| crystal | symmetry | system | functional | remark | result |
|---|---|---|---|---|---|
| Cs₂ThBrCl₄I | No. 107 | - | MACE-MPA-0 (machine-learned potential) | doubtful: the cell and its end members may not have kept one structure | mixing enthalpy with respect to I4mm Cs₂ThBr₅I and I4mm Cs₂ThCl₅I -0.754 meV per atom |
| MoPt3 | P63/mmc | - | r2SCAN meta-GGA | - | E_form -0.25 eV atom⁻¹ |
| Cl | No. 64 | at p = 8 GPa | r²SCAN+D3(BJ) | - | lowest Γ-point phonon frequency excluding acoustic modes (imaginary reported as negative) 79.18 cm^-1 |
| Nb₃Rh | No. 123 | - | GGA-PBEsol | - | bulk modulus 215 GPa |